formula & space group & system & method & result \\
\hline
Ba$_{2}$SrS$_{3}$ (barium strontium sulfide) & P$\bar{3}$m1 & (10$\bar{1}$0) slab, 15.2-Å-thick slab & DFT (PBEsol) & calculated lowest direct bandgap 1.556 eV \\
SrMg$_{4}$Ge$_{3}$ (strontium magnesium germanide) & P4/mmm & - & HSE06 hybrid DFT & mean density of states in a window of roughly ±0.4 eV centred on E$_{F}$ 0.112 states/eV per atom \\
Rb2Cu2STe & Amm2 & neutral Rb vacancy (next to 4 Cu, 4 S and 1 Te), 36-atom cell & r2SCAN meta-GGA & M$_{tot}$ per cell 1 μB; highest spin magnetic moment among all atomic sites 0.069 μB \\
Au-Ag-In compound Au$_{3}$Ag$_{12}$In & P4/mmm & neutral point defect Kr$_\text{i}$, 32-site supercell, all Δμ = 0 relative to the elemental phases & r2SCAN meta-GGA & ΔE$_{f}$ 7.22 eV \\
Ni$_{3}$In$_{2}$Se$_{2}$ shandite & - & point defect N$_\text{Se}$, substitution level 1/8 & HSE06 hybrid DFT & substitutional energy 1.93 eV \\
Ca-La-Al compound Ca$_{2}$LaAl$_{9}$ & R$\bar{3}$m & point defect Ba$_\text{La}$, substitution level 1/4 & r2SCAN meta-GGA & mean density of states in a window of roughly ±0.4 eV centred on E$_{F}$ 0.418 states/eV per atom \\
Ni-Au-Ga compound Ni$_{4}$AuGa$_{3}$ & P4/mmm & neutral point defect Au$_\text{Ni}$, periodic cell with 32 atoms & r2SCAN meta-GGA & average nearest-neighbor outward relaxation at the defect site 0.071 Å; largest host-atom relaxation distance 0.205 Å \\
SrHN & Cmcm & (001) slab, 13.6-Å-thick slab & HISS & calculated energy gap 2.59 eV \\